{"formula": "PbSnTe2 (lead tin telluride)", "sg": "R-3m, rhombohedral", "xc": "LDA+SOC", "cell volume per atom [Å^3/atom]": 31.2}
{"formula": "ordered Mg0.5Cd0.5F2", "sg": "I41md, tetragonal", "xc": "r²SCAN", "ε(0)": 6.7}